Simulation summary

According to scalar-relativistic Hartree-Fock, the Sr + Tl system (two neutral atoms in free space) (lowest state found, impact parameter b = 0, vs. Ecm) (remark: not checked against measurements) has a minimum approach distance at an energy of 300 eV of 0.983 angstrom, a minimum approach distance at an energy of 1000 eV of 0.730 angstrom and a minimum approach distance at an energy of 3000 eV of 0.529 angstrom.
At the scalar-relativistic MP2 level, the B + Bi system (two neutral atoms in free space) (lowest state found, impact parameter b = 0, vs. Ecm) (remark: not checked against measurements; lacks spin-orbit coupling, which matters here) shows a minimum approach distance at an energy of 1 eV of 1.621 angstrom, a minimum approach distance at an energy of 3 eV of 1.535 angstrom, a minimum approach distance at an energy of 10 eV of 1.366 angstrom, a minimum approach distance at an energy of 30 eV of 1.147 angstrom and a minimum approach distance at an energy of 100 eV of 0.881 angstrom.
According to scalar-relativistic CCSD(T), an isolated pair of neutral C and I atoms (lowest electronic state found, head-on collision, by centre-of-mass energy) (remark: not checked against measurements) has a minimum approach distance at an energy of 1 eV of 1.567 angstrom, a minimum approach distance at an energy of 3 eV of 1.499 angstrom, a minimum approach distance at an energy of 10 eV of 1.357 angstrom, a minimum approach distance at an energy of 30 eV of 1.166 angstrom, a minimum approach distance at an energy of 100 eV of 0.901 angstrom and a minimum approach distance at an energy of 300 eV of 0.657 angstrom.
According to scalar-relativistic r2SCAN, an isolated pair of neutral Co and Br atoms (lowest electronic state found, head-on collision, by centre-of-mass energy) (remark: not checked against measurements; r2SCAN's free Co atom has a configuration that isn't the lowest in CCSD(T)) has a minimum approach distance at an energy of 1 eV of 1.659 angstrom, a minimum approach distance at an energy of 3 eV of 1.592 angstrom, a minimum approach distance at an energy of 10 eV of 1.446 angstrom, a minimum approach distance at an energy of 30 eV of 1.247 angstrom and a minimum approach distance at an energy of 100 eV of 1.004 angstrom.
At the scalar-relativistic r2SCAN level, an isolated pair of neutral O and Mg atoms (lowest electronic state found, head-on collision, by centre-of-mass energy) (remark: not checked against measurements) shows a minimum approach distance at an energy of 1 eV of 1.349 angstrom, a minimum approach distance at an energy of 3 eV of 1.286 angstrom, a minimum approach distance at an energy of 10 eV of 1.151 angstrom, a minimum approach distance at an energy of 30 eV of 0.957 angstrom, a minimum approach distance at an energy of 100 eV of 0.674 angstrom and a minimum approach distance at an energy of 300 eV of 0.4762 angstrom.
According to scalar-relativistic CCSD(T), the Li + Sr system (two neutral atoms in free space) (lowest state found, impact parameter b = 0, vs. Ecm) (remark: not checked against measurements) has a minimum approach distance at an energy of 1 eV of 2.450 angstrom, a minimum approach distance at an energy of 3 eV of 1.904 angstrom, a minimum approach distance at an energy of 30 eV of 1.058 angstrom, a minimum approach distance at an energy of 100 eV of 0.730 angstrom, a minimum approach distance at an energy of 300 eV of 0.4995 angstrom and a minimum approach distance at an energy of 1000 eV of 0.3025 angstrom.
According to scalar-relativistic PBE0, an isolated pair of neutral Co and Ba atoms (lowest electronic state found, head-on collision, by centre-of-mass energy) (remark: not checked against measurements) has a minimum approach distance at an energy of 1000 eV of 0.629 angstrom and a minimum approach distance at an energy of 3000 eV of 0.452 angstrom.
According to scalar-relativistic PBE0, the La + Pt system (two neutral atoms in free space) (lowest state found, impact parameter b = 0, vs. Ecm) (remark: not checked against measurements; lacks spin-orbit coupling, which matters here) has a minimum approach distance at an energy of 1 eV of 1.799 angstrom, a minimum approach distance at an energy of 3 eV of 1.752 angstrom, a minimum approach distance at an energy of 10 eV of 1.643 angstrom, a minimum approach distance at an energy of 30 eV of 1.477 angstrom and a minimum approach distance at an energy of 100 eV of 1.244 angstrom.
At the scalar-relativistic Hartree-Fock level, the O + Re system (two neutral atoms in free space) (lowest state found, impact parameter b = 0, vs. Ecm) (remark: not checked against measurements) shows a minimum approach distance at an energy of 300 eV of 0.680 angstrom, a minimum approach distance at an energy of 1000 eV of 0.4805 angstrom and a minimum approach distance at an energy of 3000 eV of 0.3265 angstrom.
According to scalar-relativistic r2SCAN, the Rh + Pt system (two neutral atoms in free space) (lowest state found, impact parameter b = 0, vs. Ecm) (remark: not checked against measurements; lacks spin-orbit coupling, which matters here) has a minimum approach distance at an energy of 1 eV of 1.815 angstrom, a minimum approach distance at an energy of 3 eV of 1.751 angstrom, a minimum approach distance at an energy of 10 eV of 1.616 angstrom, a minimum approach distance at an energy of 30 eV of 1.433 angstrom and a minimum approach distance at an energy of 100 eV of 1.192 angstrom.
At the scalar-relativistic PBE0 level, an isolated pair of neutral Mn and Tc atoms (lowest electronic state found, head-on collision, by centre-of-mass energy) (remark: not checked against measurements) shows a minimum approach distance at an energy of 1000 eV of 0.596 angstrom and a minimum approach distance at an energy of 3000 eV of 0.4145 angstrom.
According to scalar-relativistic CCSD(T), the Ca + Mn system (two neutral atoms in free space) (lowest state found, impact parameter b = 0, vs. Ecm) (remark: not checked against measurements) has a minimum approach distance at an energy of 10 eV of 1.471 angstrom, a minimum approach distance at an energy of 30 eV of 1.190 angstrom, a minimum approach distance at an energy of 100 eV of 0.913 angstrom, a minimum approach distance at an energy of 300 eV of 0.695 angstrom, a minimum approach distance at an energy of 1000 eV of 0.4943 angstrom and a minimum approach distance at an energy of 3000 eV of 0.3304 angstrom.
At the scalar-relativistic r2SCAN level, an isolated pair of neutral H and Al atoms (lowest electronic state found, head-on collision, by centre-of-mass energy) (remark: not checked against measurements) shows a minimum approach distance at an energy of 1000 eV of 0.1048 angstrom.
According to scalar-relativistic ωB97M-V, the S + Cu system (two neutral atoms in free space) (lowest state found, impact parameter b = 0, vs. Ecm) (remark: not checked against measurements) has a minimum approach distance at an energy of 1000 eV of 0.4805 angstrom and a minimum approach distance at an energy of 3000 eV of 0.3218 angstrom.
According to scalar-relativistic MP2, the F + Cu system (two neutral atoms in free space) (lowest state found, impact parameter b = 0, vs. Ecm) (remark: not checked against measurements) has a minimum approach distance at an energy of 1 eV of 1.292 angstrom, a minimum approach distance at an energy of 3 eV of 1.250 angstrom, a minimum approach distance at an energy of 10 eV of 1.151 angstrom, a minimum approach distance at an energy of 30 eV of 1.000 angstrom, a minimum approach distance at an energy of 100 eV of 0.783 angstrom and a minimum approach distance at an energy of 300 eV of 0.580 angstrom.
According to scalar-relativistic CCSD(T), the Ar + Au system (two neutral atoms in free space) (lowest state found, impact parameter b = 0, vs. Ecm) (remark: not checked against measurements) has a minimum approach distance at an energy of 1 eV of 2.225 angstrom, a minimum approach distance at an energy of 3 eV of 1.938 angstrom, a minimum approach distance at an energy of 10 eV of 1.647 angstrom, a minimum approach distance at an energy of 30 eV of 1.384 angstrom, a minimum approach distance at an energy of 100 eV of 1.095 angstrom and a minimum approach distance at an energy of 300 eV of 0.855 angstrom.